Computed values

When the neutral H interstitial in YC [C2/m] (24-atom supercell) is calculated with optB88-vdW, the density of states within about 0.4 eV of the Fermi level is 0.485 states/eV per atom.